indium on top of InAlAs₂(001) was studied in DFT (r2SCAN), where its interfacial energy equals 0.366 J/m2. Within DFT (r2SCAN), calcium on top of aluminum arsenide (110) is found to have an interfacial energy of -2.01 J/m2. Within DFT (r2SCAN), ytterbium on top of cadmium sulfide (10-10) is found to have an interfacial energy of -4.16 J/m2. rhodium on top of beryllium telluride (001) was studied in DFT (r2SCAN), where its interfacial energy equals 0.349 J/m2.